Calculated properties

formula & space group & system & functional & remark & result \\
\hline
FeCo2 & I4/mcm & (1 0 1) slab, 3.4 Å film & PBEsol+DMFT & - & maximum dynamically screened moment of a d shell in the paramagnetic state 2.742 μ_B; maximum short-time (τ = 0) d-shell moment 2.894 μ_B \\
Ta2PdS6 & C2/m & Si substituting for S (site 3 of 3), 1 in 18 & PBEsol+DMFT & - & maximum dynamically screened moment of a d shell in the paramagnetic state 0.028 μ_B; maximum short-time (τ = 0) d-shell moment 0.855 μ_B \\
GaNiTlF6 & P312 & (11-20) slab, 10.4 Å film & PBEsol+DMFT & - & maximum dynamically screened moment of a d shell in the paramagnetic state 1.935 μ_B; maximum short-time (τ = 0) d-shell moment 1.952 μ_B \\
Pt3CoCa2Si4 & P-4m2 & neutral Si vacancy (site 1 of 3), 30-atom cell & PBEsol+DMFT & - & maximum dynamically screened moment of a d shell in the paramagnetic state 0.428 μ_B; maximum short-time (τ = 0) d-shell moment 1.423 μ_B \\
AlNiRuMn & F-43m & (1 1 0) slab, 6.2 Å film & PBEsol+DMFT & - & maximum dynamically screened moment of a d shell in the paramagnetic state 3.785 μ_B; maximum short-time (τ = 0) d-shell moment 3.906 μ_B \\
Pd4RhFe4 & I4/mmm & (1 0 0) slab, 7.9 Å film & PBEsol+DMFT & - & maximum dynamically screened moment of a d shell in the paramagnetic state 2.827 μ_B; maximum short-time (τ = 0) d-shell moment 2.967 μ_B \\
CuNi2Co4 & P3m1 & substitutional Ag impurity at the Ni site (site 3 of 4), 25% Ag & PBEsol+DMFT & - & maximum dynamically screened moment of a d shell in the paramagnetic state 1.080 μ_B; maximum short-time (τ = 0) d-shell moment 1.682 μ_B \\
Fe4Mn3 & R3m & substitutional Ru impurity at the Fe site (site 1 of 4), 6.25% Ru & PBEsol+DMFT & not the ground state & maximum dynamically screened moment of a d shell in the paramagnetic state 3.394 μ_B; maximum short-time (τ = 0) d-shell moment 3.596 μ_B \\
Ta6Nb & C2/m & (100) surface, 10.3 Å film & PBEsol+DMFT & - & maximum dynamically screened moment of a d shell in the paramagnetic state 0.039 μ_B; maximum short-time (τ = 0) d-shell moment 1.713 μ_B; quasiparticle mass enhancement 1.010 \\
bcc elemental chromium & - & - & PBEsol+DMFT & - & maximum dynamically screened moment of a d shell in the paramagnetic state 0.058 μ_B; maximum short-time (τ = 0) d-shell moment 1.924 μ_B \\
potassium metatantalate (KTaO3) & Pm-3m & substitutional Nb impurity at the K site, 1 in 8 & PBEsol+DMFT & - & maximum dynamically screened moment of a d shell in the paramagnetic state 0.998 μ_B; maximum short-time (τ = 0) d-shell moment 1.578 μ_B \\
vanadium(II) sulfide (VS) & P-6m2 & neutral vanadium vacancy, 36-atom cell & PBEsol+DMFT & - & maximum dynamically screened moment of a d shell in the paramagnetic state 0.343 μ_B; maximum short-time (τ = 0) d-shell moment 1.919 μ_B \\
Ni5Co & P2/m & (0 0 1) slab, 12.0 Å film & PBEsol+DMFT & - & maximum dynamically screened moment of a d shell in the paramagnetic state 1.213 μ_B; maximum short-time (τ = 0) d-shell moment 1.731 μ_B; quasiparticle mass enhancement 2.700 \\
Sr3TiFe2O9 & P-3m1 & - & PBEsol+DMFT & - & maximum dynamically screened moment of a d shell in the paramagnetic state 3.763 μ_B; maximum short-time (τ = 0) d-shell moment 3.924 μ_B \\
β-cobalt metal & - & (1 1 1) slab, 10.0 Å film & PBEsol+DMFT & - & maximum dynamically screened moment of a d shell in the paramagnetic state 0.931 μ_B; maximum short-time (τ = 0) d-shell moment 1.671 μ_B; quasiparticle mass enhancement 2.344 \\
RuTi5 & P63/mmc & - & PBEsol+DMFT & - & maximum dynamically screened moment of a d shell in the paramagnetic state 0.243 μ_B; maximum short-time (τ = 0) d-shell moment 1.676 μ_B; quasiparticle mass enhancement 1.209 \\
RuMn4W & F-43m & substitutional Hf impurity at the W site, 1 in 4 & PBEsol+DMFT & - & maximum dynamically screened moment of a d shell in the paramagnetic state 0.465 μ_B; maximum short-time (τ = 0) d-shell moment 2.064 μ_B \\
lanthanum stannate (La2Sn2O7) & Fd-3m & substitutional Fe impurity at the Sn site, 1 in 8 & PBEsol+DMFT & - & maximum dynamically screened moment of a d shell in the paramagnetic state 3.922 μ_B; maximum short-time (τ = 0) d-shell moment 4.032 μ_B \\
NiAs-type SnIr & - & substitutional Co impurity at the Sn site, 8.33% Co & PBEsol+DMFT & - & maximum dynamically screened moment of a d shell in the paramagnetic state 1.801 μ_B; maximum short-time (τ = 0) d-shell moment 2.000 μ_B \\
delafossite CoPdO2 & R-3m & - & PBEsol+DMFT & - & maximum dynamically screened moment of a d shell in the paramagnetic state 0.092 μ_B; maximum short-time (τ = 0) d-shell moment 1.030 μ_B \\
RhIr5Hf6 & P-1 & - & PBEsol+DMFT & - & maximum dynamically screened moment of a d shell in the paramagnetic state 0.050 μ_B; maximum short-time (τ = 0) d-shell moment 1.211 μ_B \\
TaO2 & I41/a & Nb substituting for Ta, 1 in 8 & PBEsol+DMFT & - & maximum dynamically screened moment of a d shell in the paramagnetic state 0.033 μ_B; maximum short-time (τ = 0) d-shell moment 1.395 μ_B \\
Mn2La3Sb3O14 & R-3m & substitutional Al impurity at the Mn site (8-fold site), 1 in 4 & PBEsol+DMFT & - & maximum dynamically screened moment of a d shell in the paramagnetic state 4.858 μ_B; maximum short-time (τ = 0) d-shell moment 4.873 μ_B \\
Cr3HfTi2N6 & P3m1 & - & PBEsol+DMFT & - & maximum dynamically screened moment of a d shell in the paramagnetic state 2.689 μ_B; maximum short-time (τ = 0) d-shell moment 2.960 μ_B \\
Ga3Co4Cr & P4/mmm & - & PBEsol+DMFT & - & maximum dynamically screened moment of a d shell in the paramagnetic state 1.845 μ_B; maximum short-time (τ = 0) d-shell moment 2.626 μ_B \\
AlVO3 & P21/m & (1 0 0) slab, 9.8 Å film & PBEsol+DMFT & not the ground state & maximum dynamically screened moment of a d shell in the paramagnetic state 1.964 μ_B; maximum short-time (τ = 0) d-shell moment 2.195 μ_B \\
CrPt2Al & P4/mmm & - & PBEsol+DMFT & - & maximum dynamically screened moment of a d shell in the paramagnetic state 3.961 μ_B; maximum short-time (τ = 0) d-shell moment 4.104 μ_B \\
Ni8Au & I4/mmm & Pd substituting for Ni (next to 2 Au and 10 Ni), 12.5% Pd & PBEsol+DMFT & - & maximum dynamically screened moment of a d shell in the paramagnetic state 0.443 μ_B; maximum short-time (τ = 0) d-shell moment 1.042 μ_B \\
Al3Co20B6 & Fm-3m & substitutional S impurity at the B site, 1 in 6 & PBEsol+DMFT & - & maximum dynamically screened moment of a d shell in the paramagnetic state 0.629 μ_B; maximum short-time (τ = 0) d-shell moment 1.533 μ_B \\
CrScS3 & R-3 & neutral antisite Sc on the Cr sublattice, 30-atom cell & PBEsol+DMFT & - & maximum dynamically screened moment of a d shell in the paramagnetic state 3.085 μ_B; maximum short-time (τ = 0) d-shell moment 3.299 μ_B \\
FeRhAs2 & Pmn21 & - & PBEsol+DMFT & - & maximum dynamically screened moment of a d shell in the paramagnetic state 0.340 μ_B; maximum short-time (τ = 0) d-shell moment 1.758 μ_B; quasiparticle mass enhancement 1.406 \\
TiAuTl & F-43m & - & PBEsol+DMFT & - & maximum dynamically screened moment of a d shell in the paramagnetic state 0.065 μ_B; maximum short-time (τ = 0) d-shell moment 1.672 μ_B \\